Simulation summary

Crystal & Case & Functional & Remark & Zero-point energy correction to the reaction energy from the separated reactants to the separated products [eV] \\
\hline
InN(0001) with adsorbed H & reaction CH3(g) + H* → CH4(g) (abstraction by a radical) at a surface In atom, H on 3 of every 4 surface atoms, 1.30 nm² slab cell & r²SCAN+rVV10 & its electronic state is in doubt & 0.24 \\